Calculated properties

Formula & Symmetry & Theory & V/N [Å^3/atom] \\
\hline
12R-BaCrO$_{3}$ & - & DFT (r2SCAN) & 12.7 \\
Co$_{2}$O(SO$_{4}$) & C2/m & DFT (r2SCAN) & 11.1 \\